With r2SCAN+rVV10, we obtain for the etch step (*O)3Zr(OH) + HCl(g) → (*O)3ZrCl + H2O(g) (HCl replacing OH; Zr in place of the reacting Si atom) on low-cristobalite SiO2(101) carrying 4.9 single silanol (≡Si–OH) sites per nm² (lateral cell size: 1.63 nm²) a length of the new Zr-Cl bond in the product of 2.38 Å.

Calculations on the reaction O-H* + HfCp(NMe2)3 → O-Hf(C5H5)(NMe2)2* + HNMe2 (HfCp(NMe2)3 = (cyclopentadienyl)tris(dimethylamido)hafnium) at a full inhibitor layer of butylphosphonic acid (bound by BuPO3H2 + OH* → PC4H10O3* + H2O; 3.3 per nm²), less one molecule per cell, on amorphous HfO2 with 6.7 OH/nm² (1.19 nm² periodic slab model) with rev-vdW-DF2//r2SCAN+rVV10 (remark: not checked against measurements; one patch of a glass that a learned potential made) yield a reaction energy (from the separated reactants to the adsorbed products) of -1.02 eV and a reaction energy (from the separated reactants to the separated products) of -0.94 eV.

Calculations on HCl attack on a Ga(OH)2(H2O)-NHGa(OH)2(H2O) cluster representing GaN with Ga–N bond rupture in aqueous medium (3 extra explicit H2O, [preassociated etchant] = 1 M, via initial coordination of the entering group to the metal) with ωB97M-V/C-PCM//B3LYP-D4 (remark: this method missed its lab check; the change with temperature is unreliable; the metal has fewer neighbors than in many solids, so may react far more easily than its film; the metal may hold too few waters; ωB97M-V's barriers on metals are below measured ones; forms with a further bridge, which can be much lower, were left out) yield a log10 of the Eyring rate per bond in s⁻¹ (80 °C, 1 mol/L of preassociated etchant) of 7.3.

With transition-state theory on ωB97M-V//r2SCAN+rVV10, we obtain for the reaction Si-H* + PH3 → Si-PH2* + H2 on Si0.5Ge0.5(100)-(2×1), with one H on each dimer atom (1.22 nm² cell, gas at 10 Pa) (remark: r2SCAN+rVV10 missed its lab check on sticking probabilities; one random arrangement of the alloy; with estimated vibrations) a log10 of the rate constant of the reaction from the adsorbed state in s⁻¹ (250 °C) of -13.1.

With HSE06 on r2SCAN geometries, we obtain for an O atom (neighbours Zn at 1.82 Å (which has 3 O), In at 2.11 Å (6 O), In at 2.21 Å (5 O), In at 2.36 Å (5 O); 2.58 Å from the defect) at an O vacancy holding two H (charge 0; as two H on metals; the missing O was bonded to 3 In and 1 Zn; nearest metals In at 2.0 Å, In at 2.2 Å, In at 2.3 Å, Zn at 3.1 Å and Ga at 3.6 Å) in amorphous 2:1:1 indium-gallium-zinc oxide (remark: such values missed their lab check; a learned potential made the glass; the sign means little, as η is near 1) a quadrupole coupling C_Q of ¹⁷O of 1.58 MHz and a field-gradient asymmetry η of 0.74.

With ωB97M-V//ωB97X-D3(BJ), we obtain for the gas-phase dissociative electron attachment e⁻ + SeH(OMe) → Se(OMe)⁻ + H (remark: not checked against measurements) a thermochemical threshold energy at 0 K of 1.12 eV.

With r2SCAN meta-GGA, we obtain for an O atom (neighbours Ga at 1.81 Å (which has 4 O), Zn at 1.97 Å (5 O), In at 2.10 Å (5 O); 3.6 Å from the defect) at interstitial H (charge -1; as H on metal; nearest metals Ga at 1.6 Å, Zn at 1.7 Å, In at 2.9 Å, Zn at 3.0 Å and Zn at 3.5 Å) in amorphous InGaZnO4 (a-InGaZnO4) (remark: such values missed their lab check; a learned potential made the glass; usually not the lowest form at this charge; includes a lasting rearrangement of the glass) a quadrupole coupling C_Q of ¹⁷O of -3.54 MHz and a field-gradient asymmetry η of 0.85.

Calculations on H2O/Pt(111), clean surface (undissociated, 0.94 molecules/nm²) with RPA@PBEsol//r2SCAN+rVV10 (remark: this method missed its lab check) yield an adsorption energy (negative if bound) of -0.28 eV.

Calculations on a 3-layer stack of H-MoTe2 in AbA BcB CaC stacking (sites lettered from the bottom, anions in capitals, doped by two symmetric gates, carriers at 300 K, atoms held fixed, steps are vacuum above minus below, each extrapolated to the plane midway between the outermost atoms) with DFT-LDA (remark: the same calculation in r2SCAN+rVV10 missed its lab check) yield an electrostatic potential step with 3×10¹³ holes per cm² of -64.8 mV, an electrostatic potential step with 1×10¹³ holes per cm² of -104.4 mV, an electrostatic potential step with 0.3×10¹³ holes per cm² of -127.3 mV, an electrostatic potential step with no carriers of -139.2 mV, an electrostatic potential step with 0.3×10¹³ electrons per cm² of -130.4 mV and an electrostatic potential step with 1×10¹³ electrons per cm² of -111.3 mV.

Calculations on a free-standing (100) nanofilm (thickness 1.24 nm) of cubic CoSi2 [Fm-3m, no. 225] (9 atomic layers, Si-terminated on both sides, ordered F adlayer of 7.1 atoms/nm² on the top surface, T = 300 K, transport along [011], projected onto atomic spheres) with r2SCAN meta-GGA yield a share of the ballistic conductance (on the adsorbed F) of 0.6 %, a share of the ballistic conductance (layer 1 from the top, Si) of 7.6 %, a share of the ballistic conductance (layer 2 from the top, Co) of 18.5 %, a share of the ballistic conductance (layer 3 from the top, Si) of 4.0 %, a share of the ballistic conductance (layer 4 from the top, Co) of 13.9 % and a share of the ballistic conductance (layer 5 from the top, Si) of 4.2 %.

Calculations on an O atom (neighbours Ga at 1.88 Å (which has 4 O), In at 2.09 Å (6 O), In at 2.16 Å (5 O); 2.43 Å from the defect) at interstitial H (charge -1; as H on metal; nearest metals Ga at 1.6 Å, Ga at 2.4 Å, In at 2.4 Å, Zn at 2.5 Å and Zn at 3.2 Å) in amorphous 1:1:2 indium-gallium-zinc oxide with LAK on r2SCAN geometries (remark: such values missed their lab check; a learned potential made the glass; usually not the lowest form at this charge) yield a quadrupole coupling C_Q of ¹⁷O of 3.07 MHz and a field-gradient asymmetry η of 0.42.

With r2SCAN+rVV10, we obtain for perovskite-type SrTiO3 co-doped on the Ti sublattice with 1 Sc and 1 Nb per 8 formula units (stress-free P1 structure, lowest-energy arrangement identified) (remark: not checked against measurements; functionals give different space groups) an effective coordination number of Ti of 5.8, a largest displacement of Ti from its ideal site of 0.11 Å, a mean bond length of Nb of 1.972 Å, a shortest bond of Nb of 1.928 Å, an effective coordination number of Nb of 6 and a largest displacement of Nb from its ideal site of 0.03 Å.